bare Ru(0001) surface, reaction Ru(EtCp)2 → C14H17Ru* + H* (by C-H scission; Ru(EtCp)2 = bis(ethylcyclopentadienyl)ruthenium) at a full inhibitor layer of (dimethylamino)dimethyl(octyl)silane (bound by SiMe2(nOct)(NMe2) → SiC12H28N* + ½ H2; 1.9 per nm²), less one molecule per cell,, cell footprint 1.57 nm²
functional: r2SCAN+rVV10
remark: the reference layer relaxed to a lower form
C–H distance between the reacting atoms in the transition state: 1.60 angstrom
H–Ru distance between the reacting atoms in the transition state: 1.66 angstrom
C–Ru distance between the reacting atoms in the transition state: 2.08 angstrom

bare W(110) surface, reaction HfCpCl3 → C5H4Cl3Hf* + H* (by C-H scission; HfCpCl3 = trichloro(cyclopentadienyl)hafnium) at a full inhibitor layer of aniline (bound by aniline → C6H6N* + ½ H2; 2.7 per nm²), cell footprint 1.48 nm²
functional: r2SCAN+rVV10
C–H distance between the reacting atoms in the transition state: 1.68 angstrom
H–W distance between the reacting atoms in the transition state: 2.00 angstrom
C–W distance between the reacting atoms in the transition state: 3.60 angstrom